Simulation summary

## a-SiO2 surface with an areal OH density of 4.1 × 10¹⁴ cm⁻², reaction O-H* + O-Al(OMe)2* → (O)2Al(OMe)* + MeOH (later ligand exchange; following O-H* + Al(OMe)3 → O-Al(OMe)2* + MeOH; the grafted Al is bonded to one O and one OH of the surface), 1.45 nm² cell
RPBE//r2SCAN+rVV10 results
remark: not checked against measurements; one patch of a glass that a learned potential made
reaction energy to the separated products: 1.20 eV
reaction energy to the infinitely separated products, at the most favorable site found: 1.11 eV
energy change to the adsorbed products, before desorption: -0.15 eV
desorption energy of the gaseous byproduct: 1.35 eV

## polar orthorhombic (Pca21) ZrO2 with Si on 3.12% of the cation sites and Sn on 3.12% of the cation sites, stress-free, one quasi-random Zr30SiSnO64 cell, uniform polarization reversal with the polar and spacer layers swapping roles
r2SCAN results
remark: the same calculation in r2SCAN+rVV10 missed its lab check; real films switch at far lower fields
intrinsic E_c from the steepest slope of the path (forward): 4.3 MV/cm
homogeneous-switching coercive field from the path's steepest slope, backward: 4.4 MV/cm

## amorphous oxide with a metal composition of In:Ga:Zn = 2:1:3, O atom (bonded to 1 In and 3 Zn; 3.36 Å from the defect) at an O vacancy holding one H (charge +1; as H on metal; the missing O was bonded to 1 In and 2 Zn; nearest metals Zn at 1.8 Å, In at 2.0 Å, Zn at 2.6 Å, Zn at 3.4 Å and Zn at 3.4 Å)
r2SCAN results
remark: such values missed their lab check; a learned potential made the glass
C_Q (e²qQ/h) of ¹⁷O: 2.70 MHz
EFG tensor asymmetry: 0.30

## clean GaN(10-10), Cl atom (bonded to Al, and to Ga of the surface; one of 2 alike) of intact adsorbed AlCl3, coverage 1.01 per nm²
r2SCAN on r2SCAN+rVV10 geometries results
remark: at best metastable, as a reacted form is lower
net Bader charge of the chlorine atom in the ground state: -0.71 e
Bader charge on core-ionised Cl, counting the hole's positive charge: 0.00 e
Bader electrons gained by the adsorbate upon core-hole creation (overestimates the charge transfer): 0.25

## one Al adatom at the A step of Ag(111), the step with a square microfacet
transition-state theory on r2SCAN+rVV10 results
remark: this method missed its lab check on barriers; the adatom is metastable, as it's lower once it enters or rearranges the surface; only a scale, as the barrier is under 3 kT
hop frequency per pathway on the terrace at 25 °C: 2.8e+11 s⁻¹
hop frequency per pathway on the terrace at 100 °C: 4.4e+11 s⁻¹
hop frequency per pathway on the terrace at 250 °C: 7.4e+11 s⁻¹
hop frequency per pathway on the terrace at 400 °C: 9.9e+11 s⁻¹

## o-HfO2 (Pca21, #29), H in an interstitial position adjacent to a substitutional Ti impurity at the Hf site (H_i–Ti_Hf), charge +1, C1 symmetry, atom: the defect's H, with 1 O, 1 Ti and 1 Hf as neighbours
r2SCAN results
Einstein wavenumber ν̃_E in the stiffest direction with the remaining atoms held fixed: 3375 cm-1
Einstein-oscillator wavenumber ν̃_E for one atom vibrating along its second-stiffest axis in an otherwise rigid lattice: 959 cm-1
Einstein wavenumber along the softest principal axis (all other atoms fixed): 823 cm-1

## amorphous oxide with a metal composition of In:Ga:Zn = 2:1:2, O atom (bonded to 1 In, 1 Ga and 1 Zn; 3.89 Å from the defect) at an O vacancy (charge 0; the missing O was bonded to 2 In and 2 Ga; nearest metals In at 1.9 Å, Ga at 2.1 Å, Ga at 2.2 Å, In at 2.4 Å and Zn at 2.9 Å)
HSE06 on r2SCAN geometries results
remark: such values missed their lab check; a learned potential made the glass; it may ionize in a larger cell
C_Q (e²qQ/h) of ¹⁷O: 5.99 MHz

## ZrB2 (P6/mmm, #191), vacancy-mediated Bi diffusion, on Zr's site, paired with a vacancy of Zr
optB86b-vdW on r2SCAN geometries results
remark: not checked against measurements; an upper bound; activation energies built on it missed their lab check
migration energy in the (001) plane: 5.35 eV
upper limit on the migration energy for diffusion in all three dimensions: 8.32 eV
highest saddle-point energy for solute jumps, relative to the most stable solute–vacancy pair: 1.20 eV

## F-terminated m-HfO2(-111) (18.3 F nm⁻²), reaction Hf* + F* + Ga(NMe2)3(g) → Hf(NMe2)* + GaF(NMe2)2(g) at a top Hf atom (originally bonded to 6 F; already out on the surface, 6.3 Å from its lattice site), in a rebuilt form of the surface, 1.31 nm² cell
HSE06-D3(BJ)//r2SCAN+rVV10 results
remark: not checked against measurements; includes a rearrangement of the surface; the surface has many rebuilt forms, and lower ones may exist; the surface is metastable, as it has a lower form
reaction energy for uptake of the ligand: 0.12 eV

## Ir(111), with a quarter layer of O in fcc hollows (2×2), N atom (bonded to 2 C and Al; one of 3 alike) of intact adsorbed Al(NMe2)3, coverage 0.98 per nm²
PBEsol ΔSCF on r2SCAN+rVV10 geometries results
remark: its lab check passed, but had no case like this
E_B(N 1s) (E_F = 0, calibrated to one experimental line): 397.89 eV

## amorphous oxide with a metal composition of In:Ga:Zn = 1:3:2, O atom (neighbours Ga at 1.84 Å (which has 4 O), Ga at 1.86 Å (5 O), In at 2.22 Å (6 O)), defect-free, quenched sample 8, 1 eV broadening, energy scale calibrated to ZnO's measured peak
LAK with a full core hole on r2SCAN geometries results
remark: such values missed their lab check; a learned potential made the glass
photon energy at which the O K-edge absorption cross section first reaches 0.25 Mb: 532.48 eV
absorption-weighted mean photon energy ⟨E⟩ at the O K edge from 528 to 548 eV: 538.82 eV
E_peak (O K-edge XAS, peak 1 of 2): 534.3 eV
photon energy of O K-edge absorption peak 2 of 2: 539.5 eV

## the reaction 2 MoOCl4(g) + 4 NH3(g) → Mo2N(s) + 3/2 N2(g) + 8 HCl(g) + 2 H2O(g)
r2SCAN+rVV10//rev-vdW-DF2 results
remark: this method missed its lab check, putting depositions too far uphill
ΔE_elec of reaction: 4.24 eV
free energy change of the reaction at 200 °C, 1 bar of each gas: -0.09 eV
free energy change of the reaction at 300 °C, 1 bar of each gas: -0.81 eV
free energy change of the reaction at 400 °C, 1 bar of each gas: -1.54 eV

## V2N (P-31m, #162), substitutional Y impurity at the vanadium site (Y_V), rich limits set by the pure elements or spontaneous vacancies, ignoring other compounds
optB86b-vdW on r2SCAN geometries results
remark: not checked against measurements
defect formation energy of dissolved Y, V-rich chemical potentials, bulk Y reference: 2.13 eV
defect formation energy of dissolved Y, N-rich chemical potentials, bulk Y reference: 0.48 eV

## Ru(acac)2(CO)2* → Ru(CH3C(O)CHC(CH2)O)(acac)(CO)2* + H* step on Ru(0001) with 5.0 CH3 per 100 Å² preadsorbed, 1.59 nm² cell, acac: acetylacetonate
harmonic transition-state theory on rev-vdW-DF2 results
remark: this method missed its lab check on clean surfaces' barriers; any barrier to entering the layer is left out; may be too fast, as any rise to the separated fragments isn't counted
log10 of the reactive sticking probability at 300 °C, assuming no blocking by the layer: 0.0

## Ta(CH3)3Cl2 adsorbed on Si-terminated TaSi2(10-12) precovered with 6.5 I per nm², 1.53 nm² cell
rev-vdW-DF2 results
remark: the surface itself rearranges; an adsorbed state may be short-lived; the search may have missed a lower arrangement of the layer
net atoms-in-molecules (AIM) charge of the adsorbate: -0.04 e
ΔWF on adsorption: -0.07 eV
upper end of the adsorbate's harmonic vibrational spectrum: 3038 cm-1

## substitutional Y on the Hf site with a paired O vacancy at the 180° domain boundary on the (100) plane in polar Pca2₁ HfO2, with the tetragonal pattern reversed and the polar layers in register, charge +1, defect at (0, 0, 0) and (-0.25, -0.25, -0.25) of the non-polar parent's cell, 3-fold O site, one defect per 51 Å² of wall
r2SCAN on r2SCAN+rVV10 geometries results
remark: not checked against measurements; the defect changes its form as the wall passes; uncorrected for its images' field, which can attract the wall
absolute difference in defect energy between the two domains: 0.739 eV